Relaxed structures from a DFT study of the gas-phase protolysis SiH2(N(CH3)2)(NH2) + NH3 → SiH(N(CH3)2)(NH2)2 + H2

They can include metastable forms and fragments. Learned potentials proposed many of the starting structures.

A free molecule (2 C, 10 H, 2 N and 1 Si atoms, singlet), relaxed in ωB97X-D3(BJ):
15
pbc="F F F"
C 1.453 0.125 -0.58
H 1.683 0.981 -1.246
H 1.965 -0.764 -0.991
H 1.886 0.332 0.41
N 0.026 -0.108 -0.462
C -0.622 -0.422 -1.719
H -0.527 0.399 -2.457
H -0.179 -1.328 -2.174
H -1.694 -0.612 -1.561
Si -0.841 0.418 0.919
H -0.901 1.897 1.124
H -2.227 -0.081 0.69
N -0.064 -0.142 2.341
H 0.068 -1.122 2.537
H -0.026 0.426 3.171

A free molecule (2 C, 11 H, 3 N and 1 Si atoms, singlet), relaxed in ωB97X-D3(BJ):
17
pbc="F F F"
C -1.054 1.7 0.377
H -0.778 2.717 0.039
H -2.097 1.515 0.052
H -1.035 1.696 1.477
N -0.131 0.714 -0.148
C -0.1 0.672 -1.597
H 0.612 -0.093 -1.941
H 0.22 1.645 -2.015
H -1.094 0.438 -2.029
Si 0.402 -0.616 0.801
H 0.285 -0.127 2.203
N 1.952 -1.027 0.191
H 2.394 -1.887 0.474
H 2.622 -0.309 -0.033
N -0.447 -2.113 0.8
H -0.484 -2.691 -0.027
H -1.266 -2.235 1.374
